Compound, Symmetry, Method, Wavelength (dip in reflectance) [nm], Reflectance (dip in reflectance) [%]
Hf₂PtAs, P2₁/m, r2SCAN, 580, 41
Zr2Ti5Co2Pd, P4/mbm, r2SCAN, 440, 52
Ti3AlN, Pm-3m, r2SCAN, 740, 42
Ca₃MgAl, Pm3̄m, r2SCAN, 550, 44
ZrRh5Si, P4/mmm, r2SCAN, 560, 49
Ti4Mn3Ga, Pmmm, r2SCAN, 550, 45
BaSrGa₂Al₂, P4mm, r2SCAN, 430, 53
La₃Cu₄Au₂, C2/m, r2SCAN, 510, 37
Y₂Ag₅Zn₅, Pmmm, r2SCAN, 420, 37
KMnTe₂, I4̄m2, r2SCAN+rVV10, 670, 4
CaAu₄Al₈Si, P4mm, r2SCAN, 600, 28
CaNiGa, P4/nmm, r2SCAN, 480, 45
Na₅Mg₂Tl₄, P2/m, r2SCAN, 520, 54
CaNi₂In₃, Cmcm, r2SCAN, 500, 49
Ca4La2Sb3O2, I4/mmm, r2SCAN+rVV10, 400, 26
Sr₆Au₅As, Immm, r2SCAN, 430, 27
ZnF3, R-3c, r2SCAN, 560, 41
AgAuSb, F-43m, r2SCAN, 590, 29
Hf3NiRh2Ga3, P-62m, r2SCAN, 530, 49
SrIrPdGa₂, I4̄m2, r2SCAN, 740, 54
Sr₄In₂N, I4₁/amd, r2SCAN, 520, 44
SrPdCuSb₂, P4/nmm, r2SCAN, 550, 25
Ti₄Ru₃Zn, Pmmm, r2SCAN, 550, 55
NbNiRhCu, I4̄m2, r2SCAN, 420, 52
Sc₅ZrAu₄, P4/mmm, r2SCAN, 430, 33
Sc₂Ni₃Zn₂, R3̄m, r2SCAN, 690, 47
Heusler TmCu₂In, -, r2SCAN, 440, 40
ZrBe₅, P6/mmm, r2SCAN, 500, 47
ScZnAl, P6̄m2, r2SCAN, 430, 39
Ti₂Co₃Si, P6₃/mmc, r2SCAN, 630, 55
SrZrNbIr2, I-4m2, r2SCAN, 560, 39
V5Ru4Rh, P4/mmm, r2SCAN, 510, 55